First-principles data

Calculations on tungsten at the Σ19 (331)[1-10] symmetric tilt grain boundary in face-centered cubic copper (substituting for Cu 3.3 Å from the boundary plane, one solute atom per 1.11 nm²) with r2SCAN meta-GGA (remark: this method missed its lab check) yield a ΔE_seg (bulk Cu substitutional reference, negative = exothermic segregation) of -0.07 eV.